Simulation summary

We ran r2SCAN on ZrInFeS3 in Cmcm and found that its mass per unit volume is 4.63 g/cm^3. We ran r2SCAN on YPtCuIn in F-43m and found that its average QTAIM charge of Y is 1.70 e, its average QTAIM charge of Pt is -1.57 e, its average QTAIM charge of Cu is -0.41 e and its average QTAIM charge of In is 0.27 e. When ReScNa2O6 in R-3 is calculated with r2SCAN, the electron mass m* in the basal (ab) plane is 0.67 m0 and the electron effective mass m_e* along the c direction is 0.63 m0. We ran r2SCAN+rVV10 on C12H12N4O2S in P-1 and found that its volume is 9.3 A^3/atom. We ran r2SCAN+rVV10 on U2NaO2Br6 in Immm and found that its 6d-projected electron count per U site in the occupied bands is 1.7, its centroid of the occupied U 6d PDOS (E_VBM = 0) is -4.20 eV, its 5f-projected electron count per U site in the occupied bands is 2.8, its centroid of the occupied U 5f PDOS (E_VBM = 0) is -1.72 eV, its 2p-projected electron count per O site in the occupied bands is 4.4 and its centroid of the occupied O 2p PDOS (E_VBM = 0) is -4.65 eV. We ran r2SCAN on V3Mg4LiO12 in I-42d and found that its hull distance is 5 meV per atom, its cohesive energy of the solid is 5.62 eV/atom and its mass per unit volume is 3.37 g/cm^3. When CuNi2P2O8 in P-1 is calculated with r2SCAN+U, the electron density-of-states effective mass is 12 m0, the conduction-band effective DOS at 300 K is 9.9e+20 per cm³, the spacing of the two lowest conduction bands in the spin channel of the CBM is 1.55 eV, the valence-band hole effective mass is 11 m0, the density of states effective mass of holes is 9.1 m0 and the 300 K effective density of valence-band states N_V is 6.9e+20 per cm³. When TaS2 in C2/m is calculated with r2SCAN+rVV10, the average QTAIM charge of Ta is 1.95 e and the average QTAIM charge of S is -0.98 e.